DFT results

Nd2 O4 (C2/m) by r2SCAN -> volume 14.4 Å^3/atom
LiLuPb (P63/mmc) by r2SCAN -> shear modulus of elasticity 47 GPa, elastic modulus (E) 110 GPa
chalcopyrite-type ZnSiP₂ by HSEsol -> calculated energy band gap 1.87 eV [experiment: band gap 2.13 eV (77 K, pseudodirect, possibly indirect or defect-related; E perpendicular to c, absorption)]
Cs1 N3 (C2/m) by r²SCAN+rVV10 -> ρ_calc 3.64 g/cc, energy relative to the most stable decomposition products 6 meV/atom, cohesive energy 4.04 eV atom⁻¹ [experiment: Cs1 N3 (I4/mcm): density 3.5 g/cm³ (approximate)]
B1 Ni3 Pt1 (Pm3̄m) by r2SCAN -> magnetization M 0.17 μB per atom
O4 S2 Zr3 (I4/mmm) by PBE -> shear modulus of elasticity 96 GPa, elastic modulus (E) 245 GPa
CsNaMoO4 (Cc) by HSE06 with spin-orbit coupling -> HSE06+SOC band gap 6.35 eV, HSE06 spin splitting at the valence band maximum 0.000 meV, HSE06 valence-band-edge Rashba constant 0.01 eV Å, spin splitting at the bottom of the conduction band with the HSE06 hybrid functional 1 meV, Rashba spin-orbit coupling parameter at the bottom of the conduction band in HSE06 0.01 eV Å, valley splitting energy at the top of the valence band with the HSE06 hybrid functional 0.000 meV
Cd1 Ga2 Zr4 (Cmmm) by r2SCAN -> calculated energy band gap 0.00 eV
K1 N2 Tc1 (P4₁2₁2) by r²SCAN+rVV10 -> calculated energy band gap 0.00 eV
Ge1 Li2 O6 Te1 (R3) by r2SCAN -> shear modulus of elasticity 39 GPa, elastic modulus (E) 103 GPa
Rb2KCoF6 (Fm-3m) by HSE06 -> calculated energy band gap 5.49 eV
B4 S1 Ta1 V2 (P6̄m2) by r2SCAN -> heat of formation -0.81 eV atom⁻¹
Cr1 F6 Pt1 Rb1 (F4̄3m) by r²SCAN+U fit to orders, Monte Carlo -> Curie temperature from energy mapping 214 K
BaSiB2O6 (P21/c) by G0W0 with spin-orbit coupling -> calculated energy band gap 8.36 eV
Er1 Li2 Te4 Y1 (R3̄m) by r²SCAN+rVV10 (remark: 4f levels left out) -> calculated direct band gap 2.19 eV
Al1 Cu2 Hg1 S4 (I4̄2m) by r2SCAN -> magnetization M 0.00 μB per atom
Fe3 O6 V1 (P1) by r²SCAN+U -> heat of formation -1.88 eV atom⁻¹
Br4 Cl1 H3 O2 (P1) by r²SCAN, averaged at 300 K -> mean hole effective mass m_h* 3.79 m_0
cubic antiperovskite Na₃OCl by AFQMC on cohesion (against r²SCAN) -> change in cohesive energy on going from DFT to auxiliary-field QMC 0.05 eV atom⁻¹
C3 K3 N3 Pd1 (P6̄2m) by r2SCAN -> heat of formation -0.38 eV atom⁻¹
LiH5TeO6 (P1) by r²SCAN+rVV10 -> calculated energy band gap 4.03 eV
Ge1 Y1 Zn1 (P6̄2m) by PBE -> magnetization M 0.00 μB per atom
half-Heusler VNiSb by r²SCAN+rVV10 -> ρ_calc 7.70 g/cc, energy relative to the most stable decomposition products 55 meV/atom, cohesive energy 4.44 eV atom⁻¹, DOS at E_F 0.57 per eV per atom
Cu1 K2 O4 Pt1 (Cmmm), element: Cu by PBEsol+U+V (U and V by linear response) -> maximum local magnetic moment (PBEsol+U+V) 0.64 μ_B